With rev-vdW-DF2//r2SCAN+rVV10, we obtain for the reaction [C5H7O2]* + HfI4 → I* + [C5H7O2]HfI3* at a full inhibitor layer of acetylacetone (enol) (bound by Hacac + OH* → C5H7O2* + H2O; 3.3 per nm²), less one molecule per cell, on amorphous HfO2 surface with an OH density of 6.7 nm⁻² (surface cell area 1.19 nm²) (remark: not checked against measurements; from a constrained structure, not a true saddle; one patch of a glass that a learned potential made; the constraint may raise the top) an apparent activation energy relative to the separated reactants of 0.89 eV and an activation barrier relative to the adsorbed state of 1.85 eV. Calculations on a complex of an O interstitial and an Al dopant on a La site in hexagonal lanthanum oxide (lowest-energy configuration for each charge state) with r2SCAN (remark: not checked against measurements) yield a min eig(P_ij), elastic dipole tensor, q = -2, E_F − E_VBM = 0 (positive for expansion) of -1.3 eV, an intermediate principal value of the elastic dipole tensor (positive = expansive) for charge state -2, Fermi level at the VBM of 2.1 eV and a largest principal value of the elastic dipole tensor in charge state -2 with the Fermi level at the VBM (positive for lattice expansion) of 3.8 eV. With RPBE + Boltzmann transport, we obtain for titanium aluminum carbide 312 [P6_3/mmc, no. 194] (remark: the same calculation in r2SCAN missed its lab check) a ρ_a(673 K), phonon-limited of 34.6 uOhm cm, a ρ_ph along the c axis at 673 K of 164 uOhm cm and an orientationally averaged phonon-limited resistivity at 673 K of 47.0 uOhm cm. With rev-vdW-DF2 on r2SCAN+rVV10 geometries, we obtain for Re/1H-MoS2 free-standing monolayer with one S2 double vacancy, both S atoms of a column removed (one Re atom) (remark: the same calculation in r2SCAN+rVV10 missed its lab check; a second code binds it more weakly) a binding energy at the global-minimum site with respect to the free atom, positive if bound of 4.66 eV and a saddle-point energy for permeation relative to the free atom of -2.44 eV. With r2SCAN+rVV10//rev-vdW-DF2, we obtain for splitting of an adsorbed CO species into atomic C and atomic O, both adsorbed on Rh(111) (remark: the same calculation in rev-vdW-DF2 missed its lab check; the slab's lower magnetic state isn't used) a reaction barrier measured from the adsorbed reactant of 2.83 eV and an apparent activation barrier, referenced to the gas-phase reactant of 0.53 eV. Calculations on Sn substituting for one Si atom at a depth of 3.1 Å in Si-terminated PtSi(011) (axis convention b < a < c) with BEEF-vdW on rescaled rev-vdW-DF2 geometries (remark: the same calculation in rev-vdW-DF2 missed its lab check on pure metals) yield a substitutional defect formation energy with chemical potentials from solid α-Sn and solid Si of 0.89 eV and a segregation energy relative to the equivalent site 5.1 Å below the surface (negative if this site is favored) of -0.04 eV. Calculations on Co on Si's site in diamond cubic Si [Fd-3m] (charge +1, no free-carrier scattering, 1e20 defects/cm³) with r2SCAN + T-matrix and Boltzmann transport (remark: this method missed its lab check on dopants that give free carriers) yield a LTC at 300 K with the defect modelled solely by its mass difference ΔM of 120 W/m·K and a κ_L (300 K, defect IFC perturbation only) of 111 W/m·K. With RPBE, we obtain for Mo substituting for Si at the (110) twin boundary in MnP-type NiSi (one solute atom per 0.68 nm²) (remark: not checked against measurements; the fracture surfaces are metastable) a Rice-Wang ΔW_sep per solute, no solute migration to a better surface site after cleavage (< 0 embrittling) of 0.32 eV. Calculations on interstitial O in amorphous In-Ga-Zn-O with an In:Ga:Zn atomic ratio of 3:2:1 (at a site where it rests at charge 0 as a peroxide ion, with O bonded to In at 2.35 Å, In at 2.38 Å, In at 2.44 Å, and O bonded to In at 2.13 Å, In at 2.17 Å, In at 2.43 Å) with r2SCAN (remark: a learned potential made the glass; not checked against measurements, and a related check on crystals missed; a single hole may be bound too weakly; one site in one model) yield a (0/−1) level's depth below the conduction band minimum of 0.83 eV, a (−1/−2) level's depth below the conduction band minimum of 0.79 eV, a (0/−1) level relative to the valence band maximum of 0.50 eV and a (−1/−2) level relative to the valence band maximum of 0.55 eV. With r2SCAN, we obtain for an interstitial Co atom in α-alumina (net magnetization 0 μB (q = +3), 1 μB (q = +2), metastable geometry for q = +2) a ΔQ (+3/+2) of 1.34 amu^½ Å and a largest atom displacement on changing charge state, +3/+2 of 0.16 Å. Calculations on an O atom (bonded to 2 Ga and 1 Zn at 1.82 to 1.97 Å) in amorphous In-Ga-Zn oxide (In:Ga:Zn = 2:2:1) (defect-free, quenched sample 2) with r2SCAN with semicore states (remark: such values missed their lab check; a learned potential made the glass) yield a ¹⁷O C_Q of 5.23 MHz. Calculations on an O atom (bonded to 1 Ga and 2 Zn; 3.30 Å from the defect) at interstitial H (charge -1; as a hydroxyl; nearest metals Zn at 2.2 Å, Zn at 2.4 Å, Zn at 2.4 Å, Ga at 2.6 Å and In at 2.9 Å) in amorphous 1:1:4 indium-gallium-zinc oxide with LAK on r2SCAN geometries (remark: such values missed their lab check; a learned potential made the glass; it may ionize in a larger cell; metals trap two of the electrons, and in HSE06 such forms are almost never as stable as charge +1; the sign means little, as η is near 1) yield a ¹⁷O C_Q of 3.59 MHz. With LAK ΔSCF on r2SCAN geometries, we obtain for an O atom (of a hydroxyl; neighbours Zn at 1.97 Å (which has 4 O), Zn at 2.05 Å (4 O), In at 2.22 Å (5 O); H at 0.984 Å; 0.98 Å from the defect) at an O vacancy holding two H (charge +2; as one H on metal and a hydroxyl; the missing O was bonded to 3 Ga; nearest metals Ga at 1.6 Å, Ga at 2.1 Å, Ga at 2.7 Å, Ga at 2.9 Å and In at 3.4 Å) in melt-quenched amorphous InGaZnO4 (quench rate 3 K/ps) (remark: a learned potential made the glass; includes a lasting rearrangement of the glass; without the cell's charged background, about 0.2 eV higher per unit of positive charge) a ΔBE(O 1s) relative to the O mean in the defect-free film of 1.38 eV. With transition-state theory on rev-vdW-DF2//r2SCAN+rVV10, we obtain for the etch step (*O)3SiF + HF(g) → (*O)2SiF2 + *OH (HF breaking the Si-O back bond) on (101) face of low cristobalite (SiO2) bearing 4.9 F atoms per nm² (cell area 1.63 nm²) (remark: r2SCAN+rVV10 missed its lab check on barriers) a log10 of the forward rate per vacant site (s⁻¹) from the gas at a reactant partial pressure of 1 Torr and 25 °C of -12.3, a log10 of the forward rate per vacant site (s⁻¹) from the gas at a reactant partial pressure of 1 Torr and 250 °C of -6.0, a log10 of the forward rate per vacant site (s⁻¹) from the gas at a reactant partial pressure of 1 Torr and 600 °C of -2.5 and a log10 of the elementary-step rate constant in s⁻¹ from the adsorbed state at T = 25 °C of -5.4. Calculations on the reaction H(g) → H(surface) on H-covered Al(110) at a coverage of 1.1 H atoms/nm², starting from the clean surface (0.90 nm² supercell) with r2SCAN+rVV10 (remark: this method missed its lab check) yield a mean energy change of the reaction on going from zero to this coverage of -2.32 eV. With HSE06 on r2SCAN geometries, we obtain for an H on metal at an O vacancy holding two H (charge 0) in amorphous In-Zn-O with In:Zn = 1:2 (remark: such values missed their lab check, which had only other elements; a learned potential made the glass) a ²H C_Q magnitude (mean of 4 sites) of 0.046 MHz, a smallest ²H NMR quadrupolar coupling magnitude C_Q in a set of 4 sites of 0.037 MHz, a largest absolute ²H quadrupole coupling constant C_Q among 4 sites of 0.058 MHz and a SD (1σ) of abs(C_Q) for ²H over 4 sites of 0.009 MHz.